Computed values

1. Ba1 Ga1 Zn1 (No. 44): r²SCAN ρ 5.734 g/cm³, average nearest-neighbor distance ⟨dNN⟩ 2.946 Å, a-axis length 4.815 Å, lattice constant b 8.172 Å, length of lattice vector c 8.021 Å, d_avg (Ba site to first-shell neighbours) 3.555 Å
2. Cd1 S1 Se1 Te1 Zn2 (No. 8): GGA-PBEsol ρ 5.372 g/cm³, average nearest-neighbor distance ⟨dNN⟩ 2.451 Å, a-axis length 21.50 Å, lattice constant b 4.120 Å, length of lattice vector c 7.121 Å, β (conventional cell) 109.2 °
3. scandium aluminate (No. 155): r²SCAN ρ 3.959 g/cm³, average nearest-neighbor distance ⟨dNN⟩ 1.954 Å, a-axis length 5.067 Å, length of lattice vector c 13.57 Å, average Sc-site bond length (6 nearest neighbors) 2.108 Å; vs measured: ScAlO3 (perovskite, Pnma): density 4.28 g/cm³
4. Mg1 Se6 Te1 Zn6 (No. 160): r²SCAN ρ 5.019 g/cm³, average nearest-neighbor distance ⟨dNN⟩ 2.477 Å, a-axis length 4.071 Å, length of lattice vector c 70.40 Å, average Zn-site bond length (4 nearest neighbors) 2.480 Å
5. B4 Co4 Fe2 Ni1 Pt1 (No. 38): r²SCAN ρ 9.561 g/cm³, average nearest-neighbor distance ⟨dNN⟩ 2.092 Å, a-axis length 4.298 Å, lattice constant b 7.190 Å, length of lattice vector c 7.244 Å, mean nearest-neighbour (NN) distance of nickel for a coordination number of 15 2.470 Å
6. Al1 Cu4 Mo1 (No. 65): r²SCAN ρ 8.211 g/cm³, average nearest-neighbor distance ⟨dNN⟩ 2.544 Å, a-axis length 3.701 Å, lattice constant b 11.09 Å, length of lattice vector c 3.715 Å, average Mo-site bond length (10 nearest neighbors) 2.648 Å
7. Br4 Cs2 I2 Mn1 Sr1 (No. 139): HSE ρ 4.068 g/cm³, average nearest-neighbor distance ⟨dNN⟩ 3.038 Å, a-axis length 8.045 Å, length of lattice vector c 12.38 Å, mean nearest-neighbour (NN) distance of bromine for a coordination number of 2 2.844 Å, mean nearest-neighbour (NN) distance of iodine for a coordination number of 2 3.096 Å
8. At6 Cs2 K3 Rb1 (No. 8): HSE ρ 4.365 g/cm³, average nearest-neighbor distance ⟨dNN⟩ 3.745 Å, a-axis length 28.00 Å, lattice constant b 5.360 Å, length of lattice vector c 9.287 Å, β (conventional cell) 109.4 °
9. Sn7Ge6PbSi2 (Pm): r²SCAN ρ 5.541 g/cm³, average nearest-neighbor distance ⟨dNN⟩ 2.591 Å, a-axis length 6.081 Å, lattice constant b 4.312 Å, length of lattice vector c 17.49 Å, β (conventional cell) 90.02 °
10. Ba1 N2 Se4 Sr1 Ta2 (No. 107): r²SCAN ρ 6.878 g/cm³, average nearest-neighbor distance ⟨dNN⟩ 2.419 Å, a-axis length 7.296 Å, length of lattice vector c 8.442 Å, average Se-site bond length (2 nearest neighbors) 2.628 Å
11. Br1 I3 Pb1 Rb2 (No. 71): r²SCAN ρ 4.037 g/cm³, average nearest-neighbor distance ⟨dNN⟩ 3.238 Å, a-axis length 5.892 Å, lattice constant b 6.242 Å, length of lattice vector c 18.76 Å, mean nearest-neighbour (NN) distance of rubidium for a coordination number of 9 4.095 Å
12. B2 Ca1 Te4 (No. 66): r²SCAN ρ 5.029 g/cm³, average nearest-neighbor distance ⟨dNN⟩ 2.431 Å, a-axis length 6.073 Å, lattice constant b 11.13 Å, length of lattice vector c 11.18 Å, average Te-site bond length (2 nearest neighbors) 2.287 Å
13. L12 Fe3Ge, +1.6% biaxial strain in the (001) plane: r²SCAN ρ 8.016 g/cm³, average nearest-neighbor distance ⟨dNN⟩ 2.585 Å, minimum first-shell coordination distance d_min of Fe 2.585 Å, longest center-to-vertex distance in the Fe coordination polyhedron 2.634 Å, perpendicular strain ε⊥ along the (001) normal -2.171 %
14. YCuAl5 (P4/mmm): r²SCAN ρ 3.847 g/cm³, average nearest-neighbor distance ⟨dNN⟩ 2.649 Å, a-axis length 4.259 Å, length of lattice vector c 6.837 Å, d_avg (Al site to first-shell neighbours) 2.901 Å
15. Gd1 O4 Sr1 (No. 8): GGA-PBEsol ρ 5.812 g/cm³, average nearest-neighbor distance ⟨dNN⟩ 1.939 Å, a-axis length 6.788 Å, lattice constant b 3.897 Å, length of lattice vector c 6.713 Å, β (conventional cell) 96.29 °
16. Ga3 Pt2 Sr1 (No. 191): GGA-PBEsol ρ 10.31 g/cm³, average nearest-neighbor distance ⟨dNN⟩ 2.714 Å, a-axis length 5.565 Å, length of lattice vector c 4.124 Å, average Ga-site bond length (8 nearest neighbors) 2.698 Å
17. Mo3 S5 Se1 (No. 146): r2SCAN+rVV10 ρ 5.104 g/cm³, average nearest-neighbor distance ⟨dNN⟩ 2.351 Å, a-axis length 5.700 Å, length of lattice vector c 18.28 Å, average Mo-site bond length (6 nearest neighbors) 2.458 Å
18. Ca1 Ga1 H5 (No. 4): GGA-PBEsol ρ 2.703 g/cm³, average nearest-neighbor distance ⟨dNN⟩ 1.793 Å, a-axis length 4.546 Å, lattice constant b 3.956 Å, length of lattice vector c 7.846 Å, β (conventional cell) 90.05 °
19. Hg4SeTe3 (Amm2): r²SCAN ρ 7.719 g/cm³, average nearest-neighbor distance ⟨dNN⟩ 2.764 Å, a-axis length 4.584 Å, lattice constant b 9.172 Å, length of lattice vector c 12.94 Å, average Hg-site bond length (4 nearest neighbors) 2.807 Å
20. C3 Se1 Zn3 (No. 187): r²SCAN ρ 5.661 g/cm³, average nearest-neighbor distance ⟨dNN⟩ 1.928 Å, a-axis length 3.567 Å, length of lattice vector c 8.280 Å, d_avg (Zn site to first-shell neighbours) 2.405 Å
21. Pt3 S5 Te3 Zr1 (No. 156): r2SCAN+D3(BJ) ρ 7.713 g/cm³, average nearest-neighbor distance ⟨dNN⟩ 2.531 Å, a-axis length 3.731 Å, length of lattice vector c 21.78 Å, d_avg (Pt site to first-shell neighbours) 2.451 Å
22. silver tetrafluoroborate (No. 63): HSE ρ 3.754 g/cm³, average nearest-neighbor distance ⟨dNN⟩ 1.590 Å, a-axis length 7.170 Å, lattice constant b 6.548 Å, length of lattice vector c 7.336 Å, average Ag-site bond length (8 nearest neighbors) 2.634 Å
23. Bi4S3O4 (Amm2): r²SCAN ρ 8.035 g/cm³, average nearest-neighbor distance ⟨dNN⟩ 2.334 Å, a-axis length 8.236 Å, lattice constant b 3.869 Å, length of lattice vector c 12.92 Å, d_avg (S site to first-shell neighbours) 2.898 Å
24. Ca1 In1 Li1 Sc1 (No. 216): r²SCAN ρ 3.470 g/cm³, average nearest-neighbor distance ⟨dNN⟩ 3.179 Å, a-axis length 7.343 Å, average Li-site bond length (8 nearest neighbors) 3.179 Å
25. OsBiSb (Pmn21): r²SCAN ρ 12.56 g/cm³, average nearest-neighbor distance ⟨dNN⟩ 2.670 Å, a-axis length 3.300 Å, lattice constant b 6.094 Å, length of lattice vector c 6.853 Å, average Bi-site bond length (4 nearest neighbors) 2.828 Å
26. BeZn2STeSe (C2): r²SCAN ρ 4.865 g/cm³, average nearest-neighbor distance ⟨dNN⟩ 2.352 Å, a-axis length 5.543 Å, lattice constant b 16.79 Å, length of lattice vector c 5.552 Å, β (conventional cell) 90.42 °
27. Au1 Cr1 O2 (No. 194): HSE (remark: not the ground state) ρ 9.711 g/cm³, average nearest-neighbor distance ⟨dNN⟩ 2.013 Å, a-axis length 3.026 Å, length of lattice vector c 12.12 Å, average Cr-site bond length (6 nearest neighbors) 1.996 Å
28. Bi1 Ir1 Zr1 (No. 216): r²SCAN ρ 12.23 g/cm³, average nearest-neighbor distance ⟨dNN⟩ 2.790 Å, a-axis length 6.444 Å, average Bi-site bond length (4 nearest neighbors) 2.790 Å
29. Al1 B4 Cr4 In1 (No. 12): r²SCAN ρ 6.543 g/cm³, average nearest-neighbor distance ⟨dNN⟩ 2.032 Å, a-axis length 5.867 Å, lattice constant b 5.903 Å, length of lattice vector c 5.943 Å, β (conventional cell) 104.2 °
30. YTi2Mn3 (P4/mmm): r²SCAN (remark: doubtful) ρ 5.417 g/cm³, average nearest-neighbor distance ⟨dNN⟩ 2.769 Å, a-axis length 3.287 Å, length of lattice vector c 9.916 Å, d_avg (Mn site to first-shell neighbours) 2.986 Å
31. CuAu-ordered copper gallium sulfide (No. 115): HSE ρ 4.336 g/cm³, average nearest-neighbor distance ⟨dNN⟩ 2.305 Å, a-axis length 3.728 Å, length of lattice vector c 5.440 Å, average S-site bond length (4 nearest neighbors) 2.307 Å; vs measured: CuGaS2 (chalcopyrite, I-42d): density 4.29 g/cm³
32. B2 TiCo (Pm-3m), +2% biaxial strain in the (110) plane: r²SCAN ρ 6.488 g/cm³, average nearest-neighbor distance ⟨dNN⟩ 2.580 Å, minimum first-shell coordination distance d_min of Ti 2.580 Å, longest center-to-vertex distance in the Ti coordination polyhedron 2.638 Å, perpendicular strain ε⊥ along the (110) normal -1.410 %